Compound	Space group	Case	Functional	Result
BaLaFe2O6	Fm-3m	spins alternating (111) planes	GGA-PBEsol	ρ 6.766 g/cc; average nearest-neighbor distance 2.112 Å
Zn7Cu3	C2	-	GGA-PBE	ρ 7.869 g/cc; average nearest-neighbor distance 2.616 Å; unit-cell edge length a 8.913 Å; lattice parameter b 4.742 Å; c-axis lattice parameter 6.914 Å; angle between the a and c axes of the conventional cell 110.6 degrees